{"compound": "ZnGePAs", "space_group": "No. 156", "method": "MACE-MPA-0 (machine-learned potential)", "elastic constant C44 [GPa]": 21.77}
{"compound": "BaO", "space_group": "No. 129", "system": "in the PbO lattice", "method": "PBE+D3(BJ)", "elastic constant C44 [GPa]": 21.33}
{"compound": "WZ AlAs", "measured": "AlAs (F-43m): longitudinal speed of sound 5.7 km/s (approximate, derived from GaAs/AlAs superlattice line frequencies with elastic model, along growth axis, Raman folded acoustic phonons); AlAs (sphalerite, F-43m): Debye temperature 400 K; AlAs (zincblende, F-43m): Poisson's ratio 0.26, Vickers hardness 5 GPa", "method": "MACE-MPA-0 (machine-learned potential)", "elastic constant C44 [GPa]": 29.13, "Poisson's ratio (Hill average)": 0.323, "Vickers hardness (empirical estimate) [GPa]": 5.206, "longitudinal speed of sound in a polycrystal [km/s]": 6.047, "transverse speed of sound in a polycrystal [km/s]": 3.095, "elastic Debye temperature [K]": 360.3}
{"compound": "chalcopyrite GaLiSe₂", "method": "PET-OMat-S (machine-learned potential)", "elastic constant C44 [GPa]": 26.74, "Poisson's ratio (Hill average)": 0.278, "longitudinal speed of sound in a polycrystal [km/s]": 3.855, "transverse speed of sound in a polycrystal [km/s]": 2.138, "elastic Debye temperature [K]": 245.7}